According to GGA-PBEsol, the band of the antisymmetric N-C stretch of CH3 bonded to N (mixed with the rock of CH3 bonded to N; the higher in wavenumber of 2 such; 2 modes per cell) at the reacting site after the step O-Mo(NMe2)3* → O-MoH(NMe2)2* + MeN=CH2 (earlier: Mo(NMe2)4 binds at O-H and loses NMe2 as HNMe2) on α-cristobalite SiO2(101) with a single-silanol density of 4.9 nm⁻² (1.6 nm² cell) (remark: the product may have lower forms) has an average length of the bonds undergoing the stretching vibration of 1.452 Å.